Calculated properties

DFT-PBEsol run on Ca3Ga4Sn2 (C2/m) finished: mean distance from the Sn site to its 3 nearest neighbours = 2.687 Å
DFT-PBEsol run on Sn4PbSiN2 (#10) finished: mean distance from the Sn site to its 3 nearest neighbours = 2.412 Å